{"compound": "Y2PTe", "space_group": "R3m", "method": "r2SCAN+rVV10", "real part of the dielectric function at 633 nm": 9.5, "ε″(633 nm)": 11}
{"compound": "Hf1 In6 Mg5", "space_group": "Immm", "method": "r2SCAN meta-GGA", "real part of the dielectric function at 633 nm": -15, "ε″(633 nm)": 28}
{"compound": "V4FeRu3", "space_group": "Pmmm", "method": "r2SCAN meta-GGA", "real part of the dielectric function at 633 nm": 9.0, "ε″(633 nm)": 29}
{"compound": "Ge2 Pd3 Sr2", "space_group": "C2/m", "method": "r2SCAN meta-GGA", "real part of the dielectric function at 633 nm": -1.2, "ε″(633 nm)": 13}
{"compound": "MgV4GaC2", "space_group": "P-6m2", "method": "r2SCAN meta-GGA", "real part of the dielectric function at 633 nm": 3.6, "ε″(633 nm)": 21}
{"compound": "Ca2 Mg1 Zn5", "space_group": "Cmcm", "method": "r2SCAN meta-GGA", "real part of the dielectric function at 633 nm": -14, "ε″(633 nm)": 11}
{"compound": "Au4 Mg4 Sr3", "space_group": "Immm", "method": "r2SCAN meta-GGA", "real part of the dielectric function at 633 nm": -13, "ε″(633 nm)": 11}
{"compound": "Al2 Hf1 Zr5", "space_group": "Pbam", "method": "r2SCAN meta-GGA", "real part of the dielectric function at 633 nm": 1.5, "ε″(633 nm)": 21}
{"compound": "NiCoSe4", "space_group": "C2/m", "method": "r2SCAN+rVV10", "real part of the dielectric function at 633 nm": -0.33, "ε″(633 nm)": 19}
{"compound": "Ca2 Ir1 Ni1 Sn4", "space_group": "Amm2", "method": "r2SCAN meta-GGA", "real part of the dielectric function at 633 nm": 1.1, "ε″(633 nm)": 16}
{"compound": "LiPt3B", "space_group": "P-62m", "method": "r2SCAN meta-GGA", "real part of the dielectric function at 633 nm": -3.3, "ε″(633 nm)": 18}
{"compound": "Al1 In1 Mg2", "space_group": "P4/mmm", "method": "r2SCAN meta-GGA", "real part of the dielectric function at 633 nm": -37, "ε″(633 nm)": 36}